Cd2MgTe6Zn3 (Pmm2); LDA; directionally averaged hole effective mass (harmonic mean): 0.201 mₑ
GaHgSbSe (R3m); HSE06 (remark: doubtful: the gap is so narrow that the bands may be inverted); directionally averaged hole effective mass (harmonic mean): 0.068 mₑ